Relaxed structures from a DFT study of interstitial He at the coherent twin boundary on (111) in InP (F-43m); a rotation twin

They can include metastable forms, forms that only their symmetry keeps from distorting, and reference structures, such as a clean host or a free molecule. Many lattices were held, and may come from another functional. Learned potentials proposed many of the starting structures, and made any amorphous part.

A periodic cell with the fault and a point defect at one site (1 He, 120 In and 120 P atoms), relaxed in r2SCAN:
241
Lattice="12.6145 -7.283 0 0 14.566 0 0 0 34.3467" pbc="T T T"
P 10.514 -3.648 2.566
P 4.206 -0.007 2.566
P 8.411 -0.007 2.561
P 2.104 3.634 2.566
P 6.309 3.635 2.564
P 10.514 3.636 2.566
P 0.002 7.276 2.564
P 4.207 7.276 2.561
P 8.412 7.276 2.566
P 2.104 10.919 2.566
P 6.309 10.918 2.563
P 0.001 14.56 2.568
In 6.31 -1.22 3.42
In 10.513 -1.22 3.42
In 0.002 2.421 3.427
In 4.207 2.421 3.422
In 8.412 2.42 3.42
In 2.105 6.063 3.42
In 6.308 6.063 3.42
In 10.514 6.063 3.427
In 0.002 9.704 3.422
In 4.207 9.703 3.419
In 8.411 9.704 3.422
In 2.104 13.346 3.427
P 6.313 -1.218 5.994
P 10.512 -1.218 5.994
P 0.003 2.421 6.001
P 4.209 2.423 5.996
P 8.412 2.419 5.994
P 2.108 6.065 5.994
P 6.307 6.065 5.994
P 10.516 6.064 6.002
P 0.003 9.704 5.996
P 4.208 9.702 5.993
P 8.411 9.706 5.995
P 2.104 13.348 6.002
In 8.41 4.848 6.848
In 0.003 4.853 6.848
In 4.211 12.131 6.848
In 8.413 -2.434 6.86
In 2.109 1.211 6.867
In 6.31 1.208 6.86
In 10.516 1.209 6.86
In 4.208 4.849 6.86
In 2.105 8.492 6.86
In 6.311 8.491 6.86
In 10.511 8.494 6.866
In 0.003 12.129 6.867
P 4.238 -2.448 9.43
P 8.417 -2.433 9.442
P 2.105 1.21 9.445
P 6.307 1.208 9.442
P 10.515 1.215 9.442
P 4.203 4.85 9.442
P 8.383 4.835 9.43
P 0.003 4.886 9.43
P 2.106 8.498 9.441
P 6.313 8.49 9.442
P 10.516 8.493 9.445
P 0.003 12.136 9.445
In 2.148 -1.242 10.284
In 6.321 -1.216 10.303
In 10.508 -1.208 10.303
In 4.204 2.422 10.299
In 8.408 2.414 10.303
In 0.003 2.474 10.283
In 10.472 6.041 10.284
In 2.111 6.075 10.303
In 6.299 6.067 10.303
In 0.003 9.712 10.299
In 4.212 9.698 10.303
In 8.416 9.705 10.298
He 0.003 -0.003 11.164
P 8.416 -4.858 12.875
P 2.106 -1.215 12.876
P 6.312 -1.215 12.876
P 10.516 -1.213 12.876
P 0.003 2.427 12.875
P 4.205 2.425 12.875
P 8.412 2.426 12.877
P 2.106 6.069 12.876
P 6.31 6.067 12.877
P 10.516 6.068 12.876
P 0.003 9.713 12.875
P 4.209 9.709 12.876
In 6.314 -3.644 13.732
In 10.519 -3.642 13.733
In 4.206 -0.005 13.734
In 8.413 -0.001 13.735
In 2.101 3.64 13.733
In 6.307 3.638 13.732
In 10.513 3.645 13.733
In 0.003 7.286 13.732
In 4.208 7.282 13.735
In 8.415 7.278 13.733
In 2.108 10.927 13.733
In 0.003 -0.001 13.787
P 6.309 -3.639 16.308
P 10.513 -3.638 16.309
P 0.002 0.002 16.347
P 4.208 0.002 16.31
P 8.412 0.002 16.31
P 2.106 3.644 16.31
P 6.31 3.644 16.308
P 10.514 3.642 16.31
P 0.003 7.284 16.308
P 4.207 7.285 16.31
P 8.411 7.285 16.31
P 2.105 10.925 16.309
In 10.505 -6.062 17.177
In 4.206 -2.426 17.167
In 8.41 -2.425 17.167
In 2.114 1.221 17.177
In 6.31 1.217 17.167
In 10.515 1.214 17.167
In 0.002 4.857 17.167
In 4.208 4.857 17.167
In 8.412 4.858 17.167
In 2.104 8.497 17.167
In 6.308 8.5 17.167
In 0.002 12.13 17.177
P 10.51 -6.065 19.75
P 4.206 -2.424 19.742
P 8.41 -2.424 19.743
P 2.105 1.218 19.75
P 6.309 1.218 19.743
P 10.513 1.216 19.743
P 0.001 4.859 19.743
P 4.206 4.859 19.743
P 8.41 4.859 19.742
P 2.103 8.499 19.743
P 6.307 8.501 19.742
P 0 12.138 19.75
In 8.407 -4.85 20.604
In 2.104 -1.212 20.602
In 6.308 -1.21 20.6
In 10.512 -1.211 20.6
In 0 2.432 20.602
In 4.208 2.432 20.604
In 8.411 2.431 20.6
In 2.103 6.072 20.6
In 6.308 6.073 20.6
In 10.511 6.072 20.602
In 0.001 9.71 20.604
In 4.205 9.714 20.6
P 8.407 -4.851 23.177
P 12.613 -4.851 23.176
P 2.101 -1.21 23.176
P 6.306 -1.209 23.175
P 10.511 -1.21 23.175
P 4.205 2.432 23.177
P 8.409 2.432 23.175
P 12.613 2.43 23.178
P 2.101 6.073 23.175
P 6.306 6.073 23.175
P 10.51 6.073 23.176
P 4.203 9.714 23.175
In 12.613 -7.279 24.037
In 6.304 -3.637 24.038
In 10.51 -3.638 24.038
In 4.203 0.004 24.038
In 8.408 0.004 24.037
In 12.613 0.002 24.038
In 2.101 3.645 24.038
In 6.307 3.646 24.038
In 10.511 3.645 24.038
In 4.203 7.287 24.037
In 8.408 7.287 24.038
In 2.101 10.928 24.038
P 12.611 -7.279 26.619
P 6.304 -3.637 26.619
P 10.509 -3.637 26.619
P 4.202 0.004 26.619
P 8.406 0.004 26.619
P 12.611 0.004 26.619
P 2.099 3.646 26.619
P 6.304 3.646 26.619
P 10.509 3.646 26.619
P 4.202 7.287 26.619
P 8.406 7.287 26.619
P 2.099 10.929 26.619
In 8.406 -4.851 27.474
In 12.611 -4.851 27.474
In 2.099 -1.21 27.474
In 6.304 -1.21 27.474
In 10.509 -1.21 27.474
In 4.202 2.432 27.474
In 8.407 2.432 27.475
In 12.611 2.432 27.474
In 2.1 6.073 27.475
In 6.304 6.073 27.475
In 10.509 6.073 27.474
In 4.202 9.715 27.474
P 8.408 -4.855 30.048
P 12.612 -4.855 30.048
P 2.1 -1.213 30.048
P 6.305 -1.214 30.049
P 10.51 -1.213 30.048
P 4.202 2.428 30.048
P 8.407 2.428 30.049
P 12.612 2.429 30.048
P 2.1 6.07 30.049
P 6.305 6.069 30.049
P 10.51 6.069 30.048
P 4.203 9.711 30.048
In 10.511 -6.069 30.906
In 4.203 -2.427 30.905
In 8.408 -2.428 30.905
In 12.613 -2.427 30.905
In 2.1 1.214 30.906
In 6.305 1.214 30.905
In 10.51 1.215 30.905
In 4.203 4.855 30.905
In 8.408 4.856 30.905
In 12.613 4.856 30.906
In 2.1 8.498 30.905
In 6.306 8.497 30.905
P 8.41 -2.432 33.479
P 2.102 1.209 33.481
P 6.306 1.21 33.479
P 10.512 1.211 33.479
P 0 4.851 33.48
P 4.204 4.851 33.479
P 8.41 4.851 33.48
P 2.102 8.494 33.479
P 6.308 8.493 33.479
P 10.512 8.492 33.481
P 0 12.135 33.481
P 4.205 12.134 33.479
In 10.513 -3.646 34.337
In 4.205 -0.004 34.338
In 8.41 -0.004 34.333
In 2.102 3.637 34.337
In 6.308 3.637 34.336
In 10.512 3.638 34.338
In 0 7.279 34.336
In 4.205 7.279 34.333
In 8.41 7.279 34.337
In 2.103 10.921 34.338
In 6.308 10.92 34.336
In 0 14.562 34.34

A periodic cell with the fault and a point defect at one site (1 He, 120 In and 120 P atoms), relaxed in r2SCAN:
241
Lattice="12.6145 -7.283 0 0 14.566 0 0 0 34.3467" pbc="T T T"
P 10.517 -3.648 2.566
P 4.21 -0.006 2.566
P 8.414 -0.006 2.565
P 2.107 3.635 2.566
P 6.311 3.635 2.566
P 10.516 3.636 2.565
P 0.005 7.277 2.565
P 4.209 7.277 2.565
P 8.414 7.277 2.565
P 2.107 10.919 2.566
P 6.312 10.919 2.565
P 0.005 14.56 2.566
In 6.312 -1.22 3.423
In 10.517 -1.22 3.422
In 0.005 2.422 3.424
In 4.209 2.421 3.423
In 8.414 2.421 3.422
In 2.107 6.063 3.423
In 6.312 6.063 3.422
In 10.517 6.063 3.422
In 0.004 9.705 3.422
In 4.21 9.705 3.422
In 8.414 9.705 3.422
In 2.107 13.347 3.423
P 2.106 -1.217 5.998
P 6.312 -1.218 5.997
P 10.517 -1.218 5.996
P 0.005 2.423 5.998
P 4.207 2.423 5.998
P 8.413 2.423 5.996
P 2.106 6.066 5.997
P 6.31 6.066 5.996
P 10.515 6.065 5.997
P 0.002 9.707 5.996
P 4.209 9.707 5.996
P 8.413 9.706 5.996
In 8.415 -2.433 6.857
In 2.106 1.21 6.865
In 6.311 1.21 6.859
In 10.516 1.21 6.859
In 0.004 4.851 6.859
In 4.209 4.851 6.858
In 8.412 4.85 6.856
In 2.106 8.495 6.856
In 6.311 8.493 6.859
In 10.516 8.493 6.859
In 0.004 12.135 6.859
In 4.208 12.134 6.859
P 8.415 -2.434 9.438
P 2.103 1.211 9.446
P 6.307 1.211 9.44
P 10.513 1.21 9.441
P 8.405 4.849 9.438
P 0.001 4.851 9.44
P 4.205 4.852 9.44
P 2.103 8.499 9.438
P 6.308 8.493 9.441
P 10.513 8.493 9.44
P 0.001 12.135 9.44
P 4.205 12.135 9.44
In 12.613 -4.858 10.302
In 6.312 -1.22 10.285
In 10.514 -1.217 10.298
In 4.207 2.425 10.302
In 8.41 2.422 10.298
In 2.103 6.07 10.285
In 6.306 6.066 10.298
In 10.508 6.063 10.285
In -0.001 9.708 10.298
In 4.207 9.708 10.298
In 8.41 9.706 10.298
In 2.103 13.347 10.302
P 2.102 -1.214 12.873
P 6.336 -1.232 12.86
P 10.517 -1.217 12.873
P -0.001 2.426 12.874
P 4.203 2.425 12.873
P 8.405 2.423 12.872
P 12.613 2.431 12.873
P 2.102 6.101 12.86
P 6.302 6.066 12.872
P 10.482 6.051 12.86
P 4.205 9.714 12.872
P 8.413 9.706 12.873
In 10.515 -3.645 13.731
In 4.246 -0.026 13.715
In 8.42 -0.001 13.735
In 12.609 0.008 13.735
In 6.302 3.638 13.73
In 10.506 3.63 13.735
In 2.101 3.688 13.714
In 4.21 7.291 13.735
In 8.397 7.282 13.735
In 12.572 7.258 13.715
In 2.101 10.928 13.73
In 6.311 10.913 13.735
He 2.101 1.214 14.591
P 12.613 -7.282 16.307
P 6.306 -3.641 16.309
P 10.513 -3.642 16.308
P 4.203 0 16.308
P 8.408 0 16.309
P 12.613 0.002 16.309
P 2.1 3.641 16.307
P 6.301 3.641 16.307
P 10.508 3.642 16.309
P 4.202 7.285 16.309
P 8.406 7.283 16.309
P 2.1 10.929 16.307
In 4.204 -2.423 17.166
In 8.411 -2.429 17.164
In 2.1 1.214 17.219
In 6.303 1.211 17.166
In 10.509 1.214 17.167
In 0.003 4.856 17.166
In 4.197 4.856 17.166
In 8.403 4.854 17.164
In 12.61 4.86 17.166
In 2.1 8.502 17.164
In 6.304 8.498 17.168
In 10.512 8.494 17.165
P 10.507 -6.066 19.742
P 4.202 -2.425 19.742
P 8.406 -2.424 19.74
P 12.61 -2.423 19.742
P 6.305 1.217 19.742
P 10.509 1.217 19.742
P 4.202 4.859 19.742
P 8.407 4.859 19.74
P 12.611 4.857 19.742
P 2.099 8.499 19.74
P 6.304 8.5 19.743
P 2.098 1.217 19.779
In 8.405 -4.851 20.6
In 12.601 -4.847 20.609
In 6.303 -1.21 20.6
In 10.507 -1.211 20.6
In 4.21 2.435 20.609
In 8.407 2.432 20.599
In 12.612 2.43 20.6
In 2.099 6.072 20.6
In 6.305 6.072 20.6
In 10.509 6.073 20.599
In 4.201 9.713 20.6
In 2.099 13.345 20.609
P 8.408 -4.85 23.175
P 12.611 -4.849 23.181
P 2.101 -1.211 23.182
P 6.306 -1.209 23.175
P 10.51 -1.209 23.175
P 4.205 2.434 23.182
P 8.409 2.433 23.175
P 2.101 6.074 23.175
P 6.306 6.074 23.175
P 10.51 6.074 23.174
P -0.001 9.715 23.175
P 4.203 9.715 23.175
In 12.612 -7.279 24.039
In 6.305 -3.637 24.037
In 10.508 -3.635 24.042
In 4.204 0.004 24.039
In 8.408 0.005 24.037
In 12.612 0.005 24.037
In 2.101 3.648 24.039
In 6.308 3.647 24.041
In 10.511 3.646 24.037
In 4.204 7.288 24.037
In 8.408 7.288 24.037
In 2.101 10.927 24.041
P 6.308 -3.635 26.619
P 10.512 -3.634 26.622
P 0.001 0.007 26.62
P 4.206 0.007 26.62
P 8.411 0.007 26.619
P 2.104 3.649 26.62
P 6.309 3.649 26.622
P 10.513 3.648 26.619
P 0.001 7.29 26.619
P 4.206 7.289 26.619
P 8.411 7.29 26.619
P 2.104 10.93 26.622
In 8.41 -4.849 27.475
In 2.104 -1.207 27.475
In 6.309 -1.207 27.475
In 10.513 -1.206 27.475
In 0.001 2.434 27.475
In 4.206 2.434 27.475
In 8.412 2.434 27.475
In 2.104 6.076 27.475
In 6.309 6.077 27.475
In 10.513 6.075 27.475
In 0.001 9.717 27.475
In 4.207 9.717 27.475
P 8.415 -4.853 30.05
P 2.108 -1.211 30.049
P 6.313 -1.211 30.049
P 10.518 -1.211 30.049
P 0.005 2.43 30.05
P 4.21 2.43 30.049
P 8.415 2.43 30.049
P 2.108 6.072 30.049
P 6.313 6.072 30.049
P 10.517 6.072 30.049
P 0.005 9.713 30.049
P 4.211 9.713 30.049
In 10.518 -6.067 30.906
In 4.211 -2.425 30.906
In 8.416 -2.425 30.906
In 2.108 1.216 30.907
In 6.313 1.216 30.906
In 10.518 1.216 30.907
In 0.006 4.858 30.906
In 4.21 4.858 30.906
In 8.415 4.858 30.906
In 2.108 8.5 30.906
In 6.313 8.499 30.907
In 0.006 12.141 30.906
P 10.519 -6.072 33.481
P 4.212 -2.43 33.481
P 8.417 -2.43 33.481
P 2.109 1.211 33.481
P 6.314 1.211 33.481
P 10.519 1.211 33.481
P 0.007 4.853 33.481
P 4.211 4.853 33.481
P 8.416 4.853 33.481
P 2.109 8.495 33.481
P 6.314 8.494 33.481
P 0.007 12.136 33.481
In 6.314 -3.644 34.337
In 10.519 -3.644 34.338
In 0.007 -0.002 34.338
In 4.212 -0.002 34.338
In 8.416 -0.003 34.337
In 2.109 3.639 34.338
In 6.314 3.639 34.338
In 10.519 3.639 34.337
In 0.007 7.281 34.337
In 4.212 7.281 34.337
In 8.417 7.28 34.337
In 2.109 10.922 34.338

A periodic cell with the fault and a point defect at one site (1 He, 120 In and 120 P atoms), relaxed in r2SCAN:
241
Lattice="12.6145 -7.283 0 0 14.566 0 0 0 34.3467" pbc="T T T"
P 6.307 -3.641 2.564
P 10.511 -3.64 2.565
P 0 0.001 2.565
P 4.205 0.001 2.565
P 8.41 0.001 2.565
P 2.102 3.643 2.565
P 6.307 3.643 2.565
P 10.513 3.643 2.564
P -0.001 7.285 2.564
P 4.205 7.284 2.565
P 8.41 7.285 2.565
P 2.103 10.925 2.564
In 8.41 -4.854 3.423
In 2.103 -1.213 3.421
In 6.307 -1.213 3.421
In 10.512 -1.212 3.423
In -0.001 2.43 3.421
In 4.205 2.429 3.422
In 8.41 2.43 3.421
In 2.102 6.071 3.421
In 6.308 6.071 3.421
In 10.512 6.071 3.423
In 0 9.712 3.423
In 4.205 9.712 3.423
P 8.411 -4.855 5.997
P 2.103 -1.216 5.995
P 6.309 -1.216 5.995
P 10.513 -1.214 5.997
P -0.001 2.428 5.995
P 4.206 2.428 5.996
P 8.413 2.429 5.995
P 2.102 6.07 5.995
P 6.31 6.07 5.995
P 10.513 6.069 5.997
P 0.001 9.71 5.997
P 4.206 9.711 5.997
In 10.513 -6.069 6.859
In 4.206 -2.427 6.859
In 8.411 -2.428 6.859
In 2.101 1.213 6.853
In 6.311 1.213 6.853
In 10.513 1.214 6.86
In 0.001 4.856 6.859
In 4.206 4.858 6.854
In 8.411 4.856 6.859
In 2.103 8.497 6.859
In 6.308 8.498 6.86
In 0.001 12.138 6.859
P 4.205 -2.429 9.441
P 8.411 -2.43 9.441
P 2.099 1.21 9.433
P 6.312 1.21 9.433
P 10.512 1.212 9.441
P 0.001 4.854 9.441
P 4.206 4.859 9.433
P 8.41 4.854 9.441
P 2.102 8.496 9.441
P 6.307 8.497 9.441
P 10.512 8.495 9.441
P 0 12.136 9.441
In 6.308 -1.215 10.297
In 10.512 -1.216 10.298
In 0 2.426 10.296
In 4.206 2.426 10.27
In 8.41 2.427 10.297
In 2.103 6.068 10.297
In 6.307 6.069 10.297
In 10.512 6.068 10.298
In 0 9.709 10.298
In 4.204 9.71 10.298
In 8.41 9.709 10.298
In 2.102 13.351 10.296
P 4.207 2.431 12.833
P 8.411 -4.854 12.873
P 12.613 -4.855 12.871
P 2.103 -1.215 12.871
P 6.31 -1.215 12.872
P 10.513 -1.213 12.873
P 8.414 2.428 12.871
P 2.103 6.072 12.872
P 6.31 6.073 12.871
P 10.514 6.071 12.873
P 0.001 9.712 12.872
P 4.206 9.711 12.873
In 6.308 -3.642 13.731
In 10.511 -3.639 13.731
In 0.002 0.001 13.732
In 4.206 -0.003 13.728
In 8.41 0.001 13.732
In 2.099 3.645 13.728
In 6.314 3.646 13.728
In 10.515 3.644 13.731
In 0 7.285 13.731
In 4.206 7.284 13.732
In 8.412 7.285 13.731
In 2.103 10.924 13.731
He 4.207 2.432 15.449
P 10.505 -3.637 16.307
P 0 0.001 16.307
P 4.205 -0.037 16.32
P 8.411 0.001 16.307
P 12.609 0.007 16.306
P 10.521 3.645 16.307
P 2.07 3.663 16.322
P 6.344 3.662 16.321
P 4.206 7.286 16.307
P 8.417 7.29 16.307
P 2.102 10.918 16.307
P 6.31 10.918 16.307
In 10.516 -6.062 17.167
In 8.405 -2.425 17.167
In 12.592 -2.412 17.177
In 2.1 1.213 17.171
In 6.311 1.213 17.17
In 10.51 1.22 17.167
In 4.207 4.862 17.17
In 8.435 4.871 17.177
In 2.101 8.494 17.166
In 6.311 8.494 17.167
In 0.007 12.139 17.167
In 4.206 12.113 17.176
P 10.515 -6.067 19.742
P 8.41 -2.427 19.742
P 12.61 -2.424 19.75
P 2.104 1.214 19.746
P 6.31 1.214 19.745
P 10.513 1.216 19.742
P 4.206 4.858 19.744
P 8.416 4.86 19.75
P 2.104 8.496 19.742
P 6.31 8.497 19.742
P 0.003 12.139 19.742
P 4.206 12.133 19.749
In 8.412 -4.855 20.6
In 2.104 -1.214 20.601
In 6.308 -1.215 20.601
In 10.509 -1.21 20.605
In 0.001 2.43 20.602
In 4.207 2.429 20.6
In 8.412 2.43 20.601
In 2.102 6.07 20.602
In 6.31 6.071 20.601
In 10.518 6.073 20.605
In 0.002 9.711 20.599
In 4.206 9.706 20.605
P 8.412 -4.856 23.174
P 2.105 -1.214 23.176
P 6.309 -1.214 23.176
P 10.512 -1.213 23.178
P 0.002 2.428 23.176
P 4.207 2.428 23.175
P 8.412 2.428 23.176
P 2.104 6.069 23.176
P 6.31 6.069 23.176
P 10.516 6.07 23.178
P 0.002 9.71 23.174
P 4.207 9.708 23.178
In 6.309 -3.642 24.038
In 10.514 -3.642 24.038
In 0.003 0 24.04
In 4.207 0 24.037
In 8.41 0 24.039
In 2.105 3.641 24.037
In 6.309 3.641 24.037
In 10.515 3.641 24.038
In 0.002 7.283 24.038
In 4.207 7.281 24.04
In 8.412 7.283 24.038
In 2.104 10.923 24.037
P 6.309 -3.643 26.618
P 10.514 -3.643 26.619
P 0.002 -0.001 26.62
P 4.206 -0.001 26.618
P 8.411 -0.001 26.62
P 2.104 3.64 26.618
P 6.309 3.64 26.618
P 10.514 3.64 26.618
P 0.001 7.282 26.618
P 4.206 7.281 26.62
P 8.411 7.282 26.618
P 2.104 10.923 26.618
In 8.411 -4.857 27.474
In 2.105 -1.215 27.474
In 6.309 -1.215 27.474
In 10.514 -1.215 27.474
In 0.002 2.426 27.474
In 4.207 2.426 27.474
In 8.411 2.427 27.474
In 2.104 6.068 27.474
In 6.309 6.067 27.475
In 10.514 6.068 27.474
In 0.002 9.709 27.474
In 4.207 9.709 27.474
P 8.412 -4.856 30.048
P 2.105 -1.215 30.048
P 6.309 -1.215 30.048
P 10.514 -1.215 30.048
P 0.002 2.427 30.048
P 4.207 2.427 30.048
P 8.412 2.427 30.048
P 2.104 6.068 30.048
P 6.309 6.068 30.048
P 10.514 6.068 30.048
P 0.002 9.71 30.048
P 4.207 9.71 30.048
In 10.514 -6.07 30.905
In 4.207 -2.429 30.906
In 8.412 -2.428 30.905
In 2.105 1.213 30.905
In 6.31 1.213 30.905
In 10.514 1.213 30.905
In 0.002 4.855 30.906
In 4.207 4.855 30.905
In 8.412 4.855 30.906
In 2.105 8.496 30.905
In 6.309 8.496 30.905
In 0.002 12.138 30.905
P 10.514 -6.069 33.479
P 4.206 -2.428 33.48
P 8.411 -2.427 33.479
P 2.104 1.214 33.48
P 6.309 1.214 33.48
P 10.513 1.214 33.479
P 0.001 4.855 33.48
P 4.206 4.855 33.48
P 8.411 4.856 33.48
P 2.104 8.497 33.479
P 6.309 8.497 33.479
P 0.002 12.139 33.479
In 6.309 -3.642 34.337
In 10.513 -3.641 34.337
In 0.002 0 34.337
In 4.207 0 34.337
In 8.411 0 34.337
In 2.104 3.642 34.337
In 6.309 3.642 34.337
In 10.514 3.642 34.337
In 0.001 7.283 34.337
In 4.207 7.283 34.337
In 8.412 7.283 34.337
In 2.104 10.924 34.337

A periodic cell with the fault and a point defect at one site (1 He, 120 In and 120 P atoms), relaxed in r2SCAN:
241
Lattice="12.6145 -7.283 0 0 14.566 0 0 0 34.3467" pbc="T T T"
In -0.001 -0.001 -0.003
P 6.302 -3.639 2.563
P 10.514 -3.644 2.568
P 4.202 -0.001 2.568
P 8.41 0 2.566
P 2.1 3.639 2.568
P 6.312 3.644 2.563
P 10.512 3.643 2.567
P 0 7.276 2.562
P 4.204 7.283 2.566
P 8.411 7.282 2.568
P 2.102 10.926 2.567
P -0.001 14.565 2.572
In 8.405 -4.853 3.413
In 2.101 -1.214 3.435
In 6.307 -1.212 3.424
In 10.511 -1.216 3.424
In 0 2.426 3.435
In 4.209 2.43 3.414
In 8.412 2.427 3.424
In 2.104 6.067 3.424
In 6.307 6.071 3.424
In 10.512 6.069 3.435
In 0 9.705 3.412
In 4.203 9.71 3.424
P 8.385 -4.842 5.987
P 2.097 -1.212 6.01
P 6.303 -1.211 5.999
P 10.51 -1.22 5.999
P 0 2.42 6.009
P 4.229 2.441 5.987
P 8.414 2.427 5.999
P 2.103 6.063 5.999
P 6.31 6.072 5.999
P 10.516 6.071 6.009
P 0 9.682 5.986
P 4.2 9.711 5.999
In 10.474 -6.048 6.852
In 4.201 -2.426 6.861
In 8.404 -2.421 6.865
In 2.14 1.235 6.853
In 6.316 1.214 6.865
In 10.509 1.205 6.864
In 0 4.85 6.861
In 4.21 4.862 6.866
In 8.413 4.857 6.86
In 2.105 8.488 6.864
In 6.298 8.497 6.865
In 0 12.094 6.852
He 0.003 0.003 8.059
P 10.487 -6.054 9.447
P 4.206 -2.429 9.443
P 8.407 -2.425 9.446
P 2.13 1.228 9.447
P 6.311 1.216 9.446
P 10.512 1.209 9.445
P 0.001 4.855 9.443
P 4.209 4.858 9.446
P 8.41 4.855 9.442
P 2.103 8.493 9.445
P 6.304 8.498 9.446
P 0.001 12.109 9.445
In 8.396 -4.847 10.314
In 2.101 -1.213 10.291
In 6.306 -1.211 10.302
In 10.512 -1.217 10.302
In 0.002 2.425 10.291
In 4.218 2.435 10.314
In 8.414 2.428 10.302
In 2.103 6.066 10.302
In 6.31 6.071 10.302
In 10.515 6.07 10.29
In 0 9.696 10.313
In 4.202 9.711 10.302
P 8.406 -4.852 12.885
P 2.102 -1.213 12.869
P 6.307 -1.212 12.876
P 10.513 -1.214 12.876
P 0.001 2.428 12.868
P 4.21 2.431 12.885
P 8.412 2.429 12.876
P 2.104 6.069 12.876
P 6.309 6.071 12.876
P 10.514 6.071 12.867
P 0.001 9.707 12.884
P 4.204 9.712 12.876
In 6.304 -3.638 13.738
In 10.515 -3.642 13.732
In 0.001 0.001 13.729
In 4.204 0 13.733
In 8.411 0.001 13.733
In 2.101 3.641 13.733
In 6.312 3.645 13.738
In 10.513 3.645 13.732
In 0.001 7.28 13.738
In 4.206 7.284 13.734
In 8.413 7.283 13.733
In 2.103 10.928 13.733
P 6.306 -3.64 16.312
P 10.513 -3.641 16.308
P 0 0.001 16.305
P 4.204 0 16.308
P 8.41 0.001 16.308
P 2.102 3.642 16.308
P 6.309 3.643 16.312
P 10.512 3.643 16.308
P 0 7.282 16.312
P 4.205 7.283 16.309
P 8.411 7.283 16.308
P 2.103 10.926 16.308
In 10.513 -6.069 17.166
In 4.204 -2.427 17.169
In 8.411 -2.427 17.166
In 2.102 1.214 17.166
In 6.307 1.214 17.166
In 10.512 1.216 17.166
In 0 4.855 17.169
In 4.204 4.856 17.166
In 8.411 4.857 17.169
In 2.103 8.498 17.166
In 6.308 8.497 17.166
In 0 12.14 17.166
P 10.513 -6.069 19.741
P 4.205 -2.427 19.744
P 8.41 -2.428 19.741
P 2.102 1.214 19.741
P 6.307 1.214 19.741
P 10.512 1.215 19.741
P 0 4.855 19.744
P 4.205 4.855 19.742
P 8.41 4.856 19.744
P 2.103 8.497 19.742
P 6.308 8.497 19.742
P 0 12.139 19.741
In 8.41 -4.855 20.599
In 2.102 -1.214 20.6
In 6.308 -1.214 20.6
In 10.512 -1.213 20.6
In 0 2.427 20.6
In 4.204 2.427 20.599
In 8.409 2.427 20.6
In 2.102 6.07 20.6
In 6.307 6.069 20.6
In 10.512 6.07 20.6
In 0 9.711 20.599
In 4.205 9.71 20.6
P 8.41 -4.854 23.174
P 2.103 -1.213 23.174
P 6.308 -1.213 23.174
P 10.512 -1.213 23.174
P 0 2.429 23.174
P 4.205 2.429 23.174
P 8.41 2.429 23.174
P 2.103 6.07 23.174
P 6.307 6.07 23.174
P 10.512 6.07 23.174
P 0 9.712 23.174
P 4.205 9.711 23.174
In 6.307 -3.641 24.036
In 10.512 -3.641 24.036
In 0 0.001 24.037
In 4.205 0.001 24.036
In 8.41 0.001 24.036
In 2.102 3.642 24.036
In 6.307 3.642 24.036
In 10.512 3.642 24.036
In 0 7.284 24.036
In 4.205 7.283 24.036
In 8.409 7.284 24.036
In 2.102 10.925 24.036
P 6.309 -3.641 26.618
P 10.513 -3.64 26.618
P 0.001 0.001 26.618
P 4.206 0.001 26.618
P 8.411 0.001 26.618
P 2.103 3.642 26.618
P 6.308 3.642 26.618
P 10.513 3.642 26.618
P 0.001 7.284 26.618
P 4.206 7.284 26.618
P 8.411 7.284 26.618
P 2.104 10.925 26.618
In 8.411 -4.855 27.474
In 2.103 -1.213 27.473
In 6.309 -1.213 27.473
In 10.513 -1.213 27.474
In 0.001 2.428 27.473
In 4.206 2.428 27.474
In 8.411 2.428 27.474
In 2.103 6.07 27.473
In 6.308 6.07 27.474
In 10.513 6.07 27.473
In 0.001 9.712 27.474
In 4.206 9.711 27.473
P 8.41 -4.856 30.048
P 2.102 -1.214 30.048
P 6.308 -1.215 30.048
P 10.512 -1.214 30.048
P 0 2.426 30.048
P 4.204 2.427 30.049
P 8.409 2.427 30.048
P 2.102 6.069 30.048
P 6.307 6.068 30.048
P 10.512 6.069 30.048
P 0 9.71 30.048
P 4.205 9.71 30.048
In 10.512 -6.07 30.906
In 4.204 -2.428 30.904
In 8.41 -2.429 30.906
In 2.102 1.213 30.907
In 6.307 1.213 30.906
In 10.512 1.213 30.905
In 0 4.854 30.904
In 4.204 4.854 30.906
In 8.41 4.855 30.904
In 2.102 8.496 30.905
In 6.307 8.496 30.906
In 0 12.138 30.906
P 10.513 -6.07 33.481
P 4.203 -2.427 33.478
P 8.41 -2.429 33.481
P 2.101 1.213 33.482
P 6.306 1.213 33.481
P 10.512 1.214 33.481
P 0 4.853 33.478
P 4.204 4.854 33.481
P 8.411 4.856 33.479
P 2.102 8.497 33.48
P 6.307 8.496 33.481
P 0 12.139 33.481
In 6.305 -3.641 34.335
In 10.513 -3.643 34.339
In 4.203 -0.001 34.339
In 8.409 -0.001 34.337
In 2.101 3.64 34.339
In 6.309 3.642 34.335
In 10.512 3.642 34.339
In 0 7.28 34.334
In 4.204 7.282 34.337
In 8.41 7.282 34.339
In 2.102 10.925 34.339
